r2SCAN with HSE06 band edges run on TiGe2O6 [C2/c], F on O's site, site 8f at 0.13 0.48 0.94, in the growth that favours it most (remark: further charges may be stable) finished: midgap formation energy = -0.31 eV
r2SCAN with HSE06 band edges run on IrS2 [#62], bromine at the sulfur position, Wyckoff position 4c at (0.49, 0.25, 0.72), growth conditions giving the defect its lowest formation energy (remark: further charges may be stable) finished: midgap formation energy = 1.21 eV
r2SCAN with HSE06 band edges run on TaScO4 [#30], oxygen self-interstitial, under the most favorable growth conditions for the defect (remark: further charges may be stable) finished: midgap formation energy = 2.77 eV
r2SCAN with HSE06 band edges run on Na4PbO4 [P-1], interstitial Na, in the growth that favours it most (remark: further charges may be stable) finished: midgap formation energy = -0.21 eV